| Crystal | Space group | Case | Method | Result |
|---|---|---|---|---|
| Hf4Ni3P8 (hafnium nickel phosphide) | #115 | - | r2SCAN | average potential for lithium uptake down to 0.05 V 0.59 V; capacity for lithium uptake on discharge to 0.05 V 542 mAh/g; volume change on Li uptake down to 0.05 V 157 % |
| LaNb7O12 | P21/c | (010) surface | r2SCAN | specific surface energy 1.4 J/m^2 |
| Hf3ZrN (hafnium zirconium nitride) | #6 | - | r2SCAN | modulus of rigidity (G) 80 GPa; elastic modulus 200 GPa |
| intermetallic Mn3Pd5Sn2 | #166 | - | r2SCAN | volume 16 Å³ per atom |